DFT results

manganese gallium nitride (space group Pm-3m); DFT-r2SCAN; magnetization allowing for noncollinear spins 0.00 T; stabilisation of the most favourable collinear or non-collinear magnetic structure with respect to FM 182 meV per magnetic atom